First-principles data

[PBEsol + Landauer transport] the Σ11 (441)/(-2-25)[1-10] asymmetric tilt grain boundary in fcc Rh (remark: the same calculation in r2SCAN missed its lab check; a lower structure may exist; may depend on the cell's size): specific resistance = 0.360 fΩ m², mean electron reflection probability (incident from the (441) grain) = 44.9 %, mean electron reflection probability (incident from the (-2-25) grain) = 46.0 %, Landauer conductance per area = 1.261 ×10¹⁵ S/m²
[PBEsol + Landauer transport] Σ21 (541)[-111] symmetric tilt grain boundary in bcc Mo (remark: the same calculation in r2SCAN missed its lab check): specific resistance = 0.695 fΩ m², mean electron reflection probability = 45.8 %, Landauer conductance per area = 0.6594 ×10¹⁵ S/m²
[LAK + Landauer transport] asymmetric 51.7° grain boundary (6 -8 5)/(2 0 -1) (Σ25) in fcc Cu (remark: the same calculation in r2SCAN missed its lab check): specific resistance = 0.194 fΩ m², mean electron reflection probability (incident from the (6 -8 5) grain) = 16.7 %, mean electron reflection probability (incident from the (2 0 -1) grain) = 19.4 %, Landauer conductance per area = 0.9309 ×10¹⁵ S/m²
[PBEsol + Landauer transport] fcc iridium (111) junction containing 15.6 oxygen atoms per square nanometre at the interface, layers listed bottom-up, with close-packed rows aligned and the two leads in twin orientation (remark: the same calculation in r2SCAN missed its lab check on sharp joins of pure metals; an idealized interface; a lower structure may exist): specific resistance = 0.699 fΩ m², mean electron reflection probability = 57.0 %, Landauer conductance per area = 0.8154 ×10¹⁵ S/m²